Simulation summary

When the reaction Hf(NMe2)4 → Hf(NMe2)3* + NMe2* (Hf(NMe2)4 = tetrakis(dimethylamido)hafnium) at a full inhibitor layer of 1-octanethiol (bound by OctSH → C8H17S* + ½ H2; 5.7 per nm²) on clean (0001) surface of ruthenium (1.57 nm² cell, gas at 10 Pa) is calculated with transition-state theory on rev-vdW-DF2//r²SCAN+rVV10 (remark: not checked against measurements; from a constrained structure, not a true saddle; the final products' energy is unknown; with estimated vibrations), the log10 of the net rate per site in s⁻¹, ignoring competing reactions (150 °C) is -126.1, the log10 of the net rate per site in s⁻¹, ignoring competing reactions (250 °C) is -103.3 and the log10 of the net rate per site in s⁻¹, ignoring competing reactions (350 °C) is -87.7. When HfCl4 adsorbed on a full inhibitor layer of butyltrihydroxysilane (bound by Si(nBu)(OH)3 + OH* → SiC4H11O3* + H2O; 4.2 per nm²) on amorphous HfO2 with 6.7 OH per 100 Å² of surface (1.19 nm² cell) is calculated with ωB97M-V//r²SCAN+rVV10 (remark: not checked against measurements; includes a rearrangement of the surface; one patch of a glass that a learned potential made; the reference layer relaxed to a lower form), the molecular adsorption energy (negative if bound) is -0.67 eV. We ran r²SCAN+rVV10 on the reaction MoO2(acac)2 → MoO(acac)2* + O* (MoO2(acac)2 = bis(acetylacetonato)dioxomolybdenum) at a full inhibitor layer of butanethiol (bound by BuSH → C4H9S* + ½ H2; 6.1 per nm²), less one molecule per cell, on bare W(110) (1.48 nm² cell) (remark: the inhibitors move aside, over an unknown barrier; the reference layer relaxed to a lower form) and found that its Bader charge of the reacting W atom at the transition state is 0.32 e, its Bader charge of the reacting Mo atom at the transition state is 1.59 e and its Bader charge of the reacting O atom at the transition state is -1.17 e. When hydridodimethylaluminium adsorbed on a full inhibitor layer of (dimethylamino)trimethylsilane (bound by SiMe3(NMe2) + H* → SiC3H9* + C2H7N; 2.8 per nm²) on amorphous SiO2 with 4.1 OH per 100 Å² of surface (1.45 nm² cell, gas at 10 Pa) is calculated with transition-state theory on rev-vdW-DF2//r²SCAN+rVV10 (remark: not checked against measurements; one patch of a glass that a learned potential made; the slab has a lower form; with estimated vibrations), the log10 of the equilibrium fractional coverage by the intact molecule, ignoring reactions (250 °C) is -10.4. When the reaction [C4H11O3Si]* + Mo(CO)6 → [C4H11O3Si]Mo(CO)5* + CO at a full inhibitor layer of butyltrihydroxysilane (bound by Si(nBu)(OH)3 → SiC4H11O3* + ½ H2; 5.6 per nm²), less one molecule per cell, on clean (100)-oriented TiN surface (1.78 nm² cell) is calculated with r²SCAN+rVV10 (remark: not checked against measurements; a higher saddle may lie on the way; a structure isn't fully relaxed; from a constrained structure, not a true saddle), the transition-state energy (relative to the separated reactants) is 2.19 eV. When the reaction [C2H2N3]* + Ru(tmm)(CO)3 → [C2H2N3]Ru(tmm)(CO)2* + CO (Ru(tmm)(CO)3 = tricarbonyl(trimethylenemethane)ruthenium) at a full inhibitor layer of 1,2,4-triazole (bound by triazole → C2H2N3* + ½ H2; 5.4 per nm²), less one molecule per cell, on bare Cu(111) (1.48 nm² cell) is calculated with rev-vdW-DF2//r²SCAN+rVV10 (remark: not checked against measurements), the reaction energy (from the separated reactants to the adsorbed products) is 0.33 eV and the reaction energy (from the separated reactants to the separated products) is 0.57 eV. When the reaction MoCl5 → MoCl4* + Cl* at a full inhibitor layer of (dimethylamino)dimethyl(octyl)silane (bound by SiMe2(nOct)(NMe2) → SiC12H28N* + ½ H2; 2.6 per nm²) on clean (110) surface of molybdenum (1.54 nm² cell, gas at 10 Pa) is calculated with transition-state theory on optB88-vdW//r²SCAN+rVV10 (remark: not checked against measurements; a product has no bond to the surface, and might desorb; each molecule is taken to wait as the bound ion; from a constrained structure, not a true saddle; with estimated vibrations), the log10 of the reverse rate constant in s⁻¹ (400 °C) is -1.7.